DFT results

Formula	Space group	Theory	Narrowing of HSE06's band gap by spin-orbit coupling [eV]
SrInBi	Pnma	HSE06 with spin-orbit coupling	0.00
BiInO2	P6_3/mmc, no. 194	HSE06 with spin-orbit coupling	0.00
Ag5RbSe3	P4/nbm, no. 125	HSE06 with spin-orbit coupling	0.00
BaAu3Bi3	P63/m	HSE06 with spin-orbit coupling	0.00
pilsenite (Bi4Te3)	-	HSE06 with spin-orbit coupling	0.00
telluronevskite (Bi3Se2Te)	P-3m1, no. 164	HSE06 with spin-orbit coupling	0.00
Bi3Pt2Sb	P2_1, no. 4	HSE06 with spin-orbit coupling	0.00
Pd2TlTe	Pmma	HSE06 with spin-orbit coupling	0.00
BiIn7K2	P4mm, no. 99	HSE06 with spin-orbit coupling	0.00
InTaSe2	P-6m2	HSE06 with spin-orbit coupling	0.00
BiHgO3	R-3c, no. 167	HSE06 with spin-orbit coupling	0.00
LaAg2Bi2	Cmcm	HSE06 with spin-orbit coupling	0.00
copper germanium telluride	Imm2, no. 44	HSE06 with spin-orbit coupling	0.00
BiGaSn2	I-42d, no. 122	HSE06 with spin-orbit coupling	0.00
As2Pb3	R-3m, no. 166	HSE06 with spin-orbit coupling	0.00
bismuth arsenide	R3m, no. 160	HSE06 with spin-orbit coupling	0.00